SrAl2 (Fd-3m), on the lattice of BaAl2
functional: PBEsol
longitudinal speed of sound in a polycrystal: 5.092 km/s
elastic Debye temperature: 364.8 K

LaTe2I2, 2D slab, on the lattice of HfTe2I2
functional: r2SCAN
ionization energy: 5.6 eV

InSrN (P42/mmc)
functional: PET-MAD-S 1.6 (machine-learned potential)
remark: without LO-TO splitting
top optical phonon: 560 cm-1

LaSc3B4O12 (R32), on the lattice of LaFe3B4O12
functional: revTPSS
hole mass (harmonic mean over directions): 1.349 m_e